- high-temperature barium metasilicate: MACE-MPA-0 (machine-learned potential) E<sub>form</sub> -3.13 eV/atom; vs observed: formation enthalpy -1623.6 kJ/mol (298 K)